* distrontium cerium oxide (Sr2CeO4) (Pbam, orthorhombic): HSE06 electronic permittivity 3.76, refractive index 1.94, birefringence 0.086, reflectance below the gap 0.102, electronic polarisability 13.1 Å³ per formula unit